Simulation summary

| Formula | System | Method | Remark | Result |
|---|---|---|---|---|
| glassy InGaZnO4 | Ga atom (bonded to 4 O at 1.81 to 1.92 Å), melt-quench model no. 1, without defects | LAK on r2SCAN geometries | such values missed their lab check; a learned potential made the glass | ⁷¹Ga QCC (C_Q) 14.4 MHz |
| Ga-Zn-O in the amorphous phase (Ga:Zn at. ratio 2:1) | Ga atom (bonded to 4 O at 1.83 to 1.90 Å), melt-quench model no. 2, without defects | HSE06 on r2SCAN geometries | such values missed their lab check; a learned potential made the glass | ⁷¹Ga QCC (C_Q) -15.8 MHz |
| amorphous In-Ga-Zn oxide (In:Ga:Zn = 1:3:6) | Ga atom (bonded to 4 O at 1.80 to 1.94 Å), defect-free, quenched sample 1 | r2SCAN | such values missed their lab check; a learned potential made the glass | ⁷¹Ga QCC (C_Q) 26.6 MHz; EFG tensor asymmetry 0.70 |
| In-Ga-O in the amorphous phase (In:Ga at. ratio 3:1) | Ga atom (bonded to 4 O at 1.81 to 1.91 Å), melt-quench model no. 1, without defects | HSE06 on r2SCAN geometries | such values missed their lab check; a learned potential made the glass | ⁷¹Ga QCC (C_Q) -14.9 MHz |
| amorphous Ga2O3 | Ga atom (bonded to 5 O; to 6 O without the defect; 2.90 Å from the defect) at interstitial H (charge -1; as a hydroxyl; nearest metals Ga at 2.6 Å, Ga at 2.6 Å, Ga at 2.8 Å, Ga at 2.8 Å and Ga at 2.9 Å) | r2SCAN | such values missed their lab check; a learned potential made the glass; metals trap two of the electrons, and in HSE06 such forms are almost never as stable as charge +1 | ⁷¹Ga QCC (C_Q) -26.0 MHz; EFG tensor asymmetry 0.08 |
| In-Ga-O in the amorphous phase (In:Ga at. ratio 1:5) | Ga atom (bonded to 5 O; 3.87 Å from the defect) at interstitial H (charge -1; as H on metal; nearest metals Ga at 1.5 Å, Ga at 2.5 Å, In at 2.5 Å, Ga at 3.0 Å and Ga at 3.2 Å) | r2SCAN | such values missed their lab check; a learned potential made the glass; usually not the lowest form at this charge; includes a lasting rearrangement of the glass | ⁷¹Ga QCC (C_Q) -21.9 MHz; EFG tensor asymmetry 0.80 |
| In-Ga-Zn oxide (amorphous, 4:2:3 metal atomic ratio) | Ga atom (bonded to 5 O at 1.86 to 2.00 Å), melt-quench model no. 4, without defects | HSE06 on r2SCAN geometries | such values missed their lab check; a learned potential made the glass | ⁷¹Ga QCC (C_Q) 7.7 MHz |
| In-Ga-Zn oxide (amorphous, 3:2:1 metal atomic ratio) | Ga atom (bonded to 5 O; 3.53 Å from the defect) at an O vacancy holding one H (charge +1; as H on metal; the missing O was bonded to 2 In and 2 Ga; nearest metals In at 2.0 Å, Ga at 2.3 Å, In at 2.3 Å, Ga at 2.4 Å and In at 2.9 Å) | HSE06 on r2SCAN geometries | such values missed their lab check; a learned potential made the glass | ⁷¹Ga QCC (C_Q) 20.4 MHz |
| In-Ga-Zn oxide (amorphous, 1:3:2 metal atomic ratio) | Ga atom (bonded to 4 O; 2.43 Å from the defect) at an O vacancy holding one H (charge -1; as H on metal; the missing O was bonded to 3 Ga; nearest metals Ga at 1.4 Å, In at 2.1 Å, Zn at 2.4 Å, Ga at 3.3 Å and Ga at 3.4 Å) | LAK on r2SCAN geometries | such values missed their lab check; a learned potential made the glass; metals trap two of the electrons, and in HSE06 such forms are almost never as stable as charge +1; the sign means little, as η is near 1 | ⁷¹Ga QCC (C_Q) 21.0 MHz |
| In-Ga-Zn oxide (amorphous, 2:1:1 metal atomic ratio) | Ga atom (bonded to 4 O at 1.83 to 1.89 Å) (the highest in coupling of 3 such), melt-quench model no. 6, without defects | HSE06 on r2SCAN geometries | such values missed their lab check; a learned potential made the glass | ⁷¹Ga QCC (C_Q) 19.5 MHz |
| amorphous In-Ga-Zn oxide (In:Ga:Zn = 10:1:1) | Ga atom (bonded to 5 O; 3.99 Å from the defect) at an O vacancy holding one H (charge -1; as H on metal; the missing O was bonded to 3 In and 1 Zn; nearest metals In at 1.7 Å, In at 2.0 Å, In at 2.3 Å, In at 3.5 Å and In at 3.9 Å) | LAK on r2SCAN geometries | such values missed their lab check; a learned potential made the glass; it may ionize in a larger cell; metals trap two of the electrons, and in HSE06 such forms are almost never as stable as charge +1 | ⁷¹Ga QCC (C_Q) 16.5 MHz |